Calculated properties

Crystal & Space group & System & Functional & Result \\
\hline
rock-salt TaC & Fm-3m & - & r2SCAN meta-GGA & density of electronic states g(E) within roughly 0.2 eV on either side of the Fermi level 0.305 states/eV per atom; Fermi velocity averaged over the Fermi surface 9.982 10⁵ m/s \\
AlIn3Sb2As2 & C2, no. 5 & (100)-plane biaxial strain: -1.6% & HSE06 hybrid DFT & theoretical energy gap 0.67 eV \\
InScY2N4 & Cccm, no. 66 & - & r2SCAN meta-GGA & atomic volume 13.4 Å^3/atom \\
HgCdMg2Te4 & Cm, no. 8 & (001)-plane biaxial strain: +1.5% & mBJ & directionally averaged hole effective mass (harmonic mean) 0.392 m_e \\